First-principles data

Task: estimate the DFT-r2SCAN result for a (0001) slab of HoBiS3 (R3c).
Answer: surface energy 0.50 J/m²

Q: What does r2SCAN+rVV10 give for the (110) surface of Ta8Os (I4/mmm)?
A: The surface energy is 3.02 J/m².